amorphous In-Ga-Zn oxide (In:Ga:Zn = 10:1:1), 6 Zn atoms, defect-free, quenched sample 7 by r2SCAN (remark: not checked against measurements; a learned potential made the glass) -> average initial-state Zn 1s binding energy shift of the 6 atoms coordinated by 4 O, relative to the average over all Zn atoms 0.00 eV